First-principles data

| Compound | Functional | Remark | Result |
|---|---|---|---|
| bulk diffusion of N in Rh | r2SCAN | this method missed its lab check | Q = E_f + E_m (E_f = 0 if no defect must form) 1.24 eV |
| diffusion of Pd along the boundary of a Σ7 (321)[-111] symmetric tilt bicrystal of fcc Au | PBEsol | the same calculation in r2SCAN missed its lab check; may depend on the cell's width | E_a along [1-45], with any defect formation energy included 1.17 eV; minimum activation energy over directions, referenced to bulk diffusion -0.70 eV; segregation-corrected activation energy difference, Q_gb + E_seg − Q_bulk (easiest direction) -0.66 eV |
| diffusion of oxygen along the Σ3 (111)[1-10] symmetrical tilt grain boundary in face-centered cubic copper | r2SCAN | this method missed its lab check | E_a along [1-10], with any defect formation energy included 0.65 eV; E_a along [11-2], with any defect formation energy included 0.65 eV; minimum activation energy over directions, referenced to bulk diffusion 0.06 eV; segregation-corrected activation energy difference, Q_gb + E_seg − Q_bulk (easiest direction) -0.03 eV |
| volume diffusion of C in BCC Mo | RPBE | the same calculation in r2SCAN missed its lab check | Q = E_f + E_m (E_f = 0 if no defect must form) 1.24 eV |